Simulation summary

Task: estimate the r2SCAN meta-GGA result for the Ba-Pt-Al compound BaPt$_4$Al$_6$ [P$\bar{6}$m2, #187].
Answer: elastic constant C$_{11}$ 206 GPa, elastic constant C$_{12}$ 92.8 GPa, elastic constant C$_{13}$ 101 GPa, elastic constant C$_{33}$ 204 GPa and elastic constant C$_{44}$ 61.0 GPa

Q: What does r²SCAN+U give for BiVSbO$_6$ [C2/c, #15]?
A: The effective DOS N$_v$ (T = 300 K) is 2.5e+19 per cm³, the ΔE to next VB (same spin) is 0.25 eV and the E$_{VBM}$ − E$_{VBM}$(opposite spin) is 0.75 eV.

Task: estimate the r2SCAN meta-GGA result for Sc$_3$RuIr$_2$Ge$_3$ (scandium ruthenium iridium germanide) [Amm2, #38].
Answer: interband ε$_2$ at 0.5 eV 11, interband ε$_2$ at 0.75 eV 11, interband ε$_2$ at 1 eV 21, interband ε$_2$ at 1.25 eV 18, interband ε$_2$ at 1.5 eV 17 and interband ε$_2$ at 2 eV 15

Task: estimate the r2SCAN meta-GGA result for HfCoSi$_3$ (hafnium cobalt silicide) [Cmmm, #65].
Answer: DOS at the Fermi level 0.26 per eV per atom